Compound; System; Functional; Remark; Core-level Ti 2p3/2 binding energy (from the vacuum level of the adsorbate-free surface, calibrated to one measured line) [eV]
hydroxyl-terminated α-Al2O3(0001) at a bridging OH coverage of 15.3 nm⁻²; "Ti atom (in Cl3Ti; bonded to 3 Cl, and to 3 O of the surface) of the adsorbed product of the step O-H* + TiCl4 → O-TiCl3* + HCl, coverage 0.73 per nm²"; HSE06 ΔSCF on r2SCAN+rVV10 geometries; "its lab check passed, but had no case like this; its calibration, in a metal, may not carry over; the product may have lower forms; less sure, as electrons probably drifted into a level that the hole pulls down; less sure for a transition metal in a compound"; 462.19